[DD-PBE0 on HSE06 geometries] monoclinic hafnium dioxide, S–La defect pair (S_O–La_Hf), charge 0, spin 1/2, on the O site with 3 Hf at a mean 2.08 Å, about C1 symmetry, nucleus: O with 3 Hf at 2.06 to 2.24 Å and 1 S at 2.32 Å, 2.32 Å from the atom with the most spin (remark: this charge is never the stable one): ¹⁷O isotropic hyperfine coupling constant = -56.2 MHz, uniaxial hyperfine constant b of the oxygen-17 nucleus (A∥ = a + 2b) = -49.4 MHz, ¹⁷O quadrupole coupling constant = -3.42 MHz, ∫(ρ↑ − ρ↓) dV over the atom's Voronoi cell = 0.294 electrons